Formula  Space group  System  Functional  Remark  Result  measured
In₄NP₂As  No. 6  -  DFT (r2SCAN)  -  mean distance from the In site to its first shell of neighbours 2.442 Å  -
Rb₂PdF₂Br₂  No. 25  in the unit cell of Rb₂PdF₂Cl₂  DFT (PBEsol)  doubtful  static dielectric constant 5.7  -
PtAg3  Pm-3m  -  PET-MAD-S 1.6 (machine-learned potential)  -  formation energy -0.02 eV per atom  -
MgGeN2  R-3m  -1% biaxial strain in the (10-10) plane  DFT (r2SCAN)  -  volume 9.3 Å³ per atom  -
PbSnSeTe  No. 25  -  SCAN  -  theoretical band gap 0.00 eV  -
RbCu₃O₂  No. 164  -  PBE0-1/3  -  theoretical smallest direct gap 4.243 eV  -
Sr₃Ag₂Mg₂P₄  No. 164  -  r2SCAN+SOC  -  volume 23.3 Å³ per atom  -
CdLa3O  Pm-3m  +1% uniaxial strain along [110]  DFT (r2SCAN)  -  energy relative to the unstrained cell 0.759 meV/atom; uniaxial stress, positive in tension 0.923 GPa  -
HfMn₄Zn  No. 216  -  DFT (r2SCAN)  -  density of states within about 0.4 eV of the Fermi level 1.135 states/eV per atom; highest zone-centre vibration of the computed cell 335.2 cm⁻¹  -
Sc₃Si  No. 194  -  r2SCAN+rVV10  -  volume 19.7 Å³ per atom  -
Cs₆OTe₂  No. 225  -  hybrid DFT (HSE06)  -  theoretical smallest direct gap 2.357 eV  -
HfTa₂Nb₂  No. 12  -  DFT (r2SCAN)  -  mean distance from the Hf site to its 14 nearest neighbours 3.106 Å  -
Cs₃RbH₄Se₄  No. 1  -  DFT (r2SCAN)  -  hole mass (harmonic mean over directions) 1.031 m_e; shear modulus (Hill average) 4.00 GPa; Young's modulus (Hill average) 10.62 GPa; highest zone-centre vibration of the computed cell 2368 cm⁻¹; energy of mixing from CsHSe and RbHSe in the P-1 structure 3.711 meV/atom; Poisson's ratio (Hill average) 0.328  -
Cd₄Hg₄S₇Se  No. 156  -  PET-OMAD-S (machine-learned potential)  -  shear modulus (Hill average) 14.68 GPa; Young's modulus (Hill average) 40.62 GPa; elastic constant C11 79.51 GPa; elastic constant C12 52.18 GPa; elastic constant C13 42.09 GPa; elastic constant C33 91.27 GPa  -
HfZrMn₄  No. 216  uniaxial [110] strain of +1%, laterally clamped  DFT (PBEsol)  without LO-TO splitting  highest zone-center phonon frequency 324 cm⁻¹  -
KLi₂Sb  No. 38  -  DFT (PBEsol)  doubtful: the cell's symmetry or starting geometry may have kept it from a lower structure  volume 29.1 Å³ per atom  -
Sc₄As₃Se  No. 65  -  DFT (r2SCAN)  -  volume 20.5 Å³ per atom  -
CdZn6S7  R3m  -  DFT (r2SCAN)  without LO-TO splitting  highest zone-center phonon frequency 348 cm⁻¹  -
Sc₃CoCu₂  No. 10  -  hybrid DFT (HSE06)  -  volume 17.2 Å³ per atom  -
NaAgAsCl6  C2  -  optB88-vdW  -  formation energy -1.00 eV per atom  -
WFe₃Si₂  No. 123  -  DFT (r2SCAN)  -  lowest optical phonon at the zone centre (negative if imaginary) 130.8 cm⁻¹  -
SnSiP₂  No. 122  in the unit cell of ZnSiP₂  DFT (r2SCAN)  -  lowest optical phonon at the zone centre (negative if imaginary) -131.6 cm⁻¹  -
germanium disulfide  No. 152  -  hybrid DFT (HSE06)  -  theoretical band gap 3.06 eV  GeS2 (amorphous): optical gap = 3.2 eV (298 K, approximate)
GaAl₅N₅As  No. 146  -  SG4  -  theoretical smallest direct gap 1.649 eV  -
Cu₂Ga₂Sn  No. 164  -  DFT (r2SCAN)  -  resistivity times mean free path, ρλ (along c) 7.343 10⁻¹⁶ Ω m²  -
TiPd2O6  P-31m  -  DFT (PBEsol)  -  theoretical band gap 0.75 eV  -
VNO2F6  Cmmm  -  r2SCAN+D3(BJ)  -  lattice constant a 6.699 Å; lattice constant c 5.406 Å; density 2.850 g/cm³; mean distance to the nearest neighbour 1.580 Å  -
KF₂  No. 139  -  hybrid DFT (HSE06)  -  volume 17.2 Å³ per atom  -
InGaBP₃  No. 186  -  PBEsol+D3(BJ)  -  theoretical band gap 0.00 eV  -
rock-salt yttrium nitride  -  uniaxial [001] strain of -1.5%  DFT (PBEsol)  without LO-TO splitting  highest zone-center phonon frequency 255 cm⁻¹  -
MgMnSn  No. 129  -  r2SCAN+rVV10  -  net magnetic moment 0.00 μB per atom  -
NaZnSb  P63mc  -  DFT (PBEsol)  without LO-TO splitting  highest zone-center phonon frequency 194 cm⁻¹  -